Calculated properties

With MACE-MPA-0 (machine-learned potential), we obtain for Ga4Mn in Im-3m (+2% equibiaxial strain in (111)) a highest Gamma-point phonon wavenumber of the calculated cell of 261.0 cm^-1, a strain energy E_s of 7.302 meV/atom and a mean in-plane stress σ_∥ (positive = tensile) of 3.193 GPa.